Computed values

| Crystal | Space group | System | Functional | E_vac − E_F [eV] |
|---|---|---|---|---|
| tetragonal Fe4Ni5 | P4/mmm, no. 123 | (110) facet | r2SCAN meta-GGA | 4.63 |